Within HSE, CaO12Sn4Sr3 [Pm] is found to have a total magnetic moment per atom of 0.00 μB per atom.
Hg3Mg4Sn [P4/mmm] was studied in r²SCAN, where its formation energy from the elements equals -0.18 eV per atom.
Within r2SCAN+U, Co7MnO48Sr16Te8 [P-1] (remark: the magnetic order is undecided) is found to have a total magnetic moment per atom of 0.03 μB per atom.
The (101) surface of CaMgPd [Pnma] was studied in the study of adsorption in BEEF-vdW (on RPBE's structures), where its BEEF-vdW ensemble spread of the H* binding energy equals 0.16 eV, its BEEF-vdW ensemble standard deviation of the CO adsorption energy equals 0.12 eV and its BEEF-vdW ensemble uncertainty in the adsorption energy difference between H and CO equals 0.22 eV.
Within r²SCAN, GeLi3NaO4 [I4/m] is found to have a theoretical energy band gap of 4.43 eV.
Pb3GeO5 [P21] was studied in r2SCAN+rVV10, where its formation energy from the elements equals -1.51 eV per atom.
CeCuNP [P4/nmm] was studied in r²SCAN, where its cell volume per atom equals 15.9 Å³/atom.
Within r²SCAN, MnPt2Al4 [P4/mmm] is found to have a volumetric mass density of 8.49 g cm⁻³, a formation energy with respect to competing phases of 10 meV atom⁻¹, a cohesive energy of the solid of 5.01 eV per atom and a total DOS at the Fermi energy of 0.25 per eV per atom.
P at an interstitial site (P(i)) in Co3Ni2 [R-3m] was studied in r²SCAN, where its interstitial phosphorus binding energy equals -1.36 eV, its V(host + one P atom) − V(host) equals 18.2 Å^3 and its change in total magnetization of the cell upon insertion of one P atom equals -1.61 μB.
LaO9Sb3 [Cmcm] was studied in r2SCAN+rVV10, where its volumetric mass density equals 6.31 g cm⁻³, its formation energy with respect to competing phases equals -57 meV atom⁻¹ and its cohesive energy of the solid equals 5.02 eV per atom.
Within r²SCAN, the CsCl-type RhZr(211) surface is found to have an E_vac − EF of 3.63 eV.
the As8Fe3Pd(110) surface [P2/m] was studied in RPBE, where its E_ads(H) from RPBE equals -0.11 eV, its energy of adsorption of OH (GGA-RPBE) equals 0.20 eV and its RPBE ΔΔE_ads (H − OH) equals -0.31 eV.
Within r2SCAN+U, CaFe4Mn4O24Sr7 [R3m] is found to have a bulk elastic modulus of 160 GPa.
Within the study of a defect (r2SCAN, against HSE06's band edges), a Sb-for-Ge substitution (Sb(Ge)) in orthoenstatite-type magnesium metagermanate is found to have an E_f(defect) at EF = (EV + EC)/2 for the most favorable chemical potentials of 1.22 eV.
AsMoO6Rb [Fddd] was studied in derived from HSE06, and from the study of self-trapping (r2SCAN, with the carrier's self-interaction removed), with any spin-orbit correction, where its theoretical energy gap, corrected for any spin-orbit coupling, minus the depth of the self-trapped electron state below the CBM equals 2.97 eV.
Within r²SCAN, chalcopyrite-type zinc silicon phosphide is found to have an electronic dielectric permittivity εel (r2SCAN meta-GGA) of 9.47. As measured, it has an electronic permittivity of 9.68 (along c, 300 K, infrared reflectivity).